Calculated properties

formula  system  method  remark  min E_seg vs. substitutional solute in bulk CuAl2 (E_seg < 0: segregation favored) [eV]
Mg replacing Al at the (101)[010] STGB in θ-CuAl2  Γ = 1/0.92 atoms/nm²  r2SCAN  not checked against measurements; a lower structure of the clean boundary exists  -0.29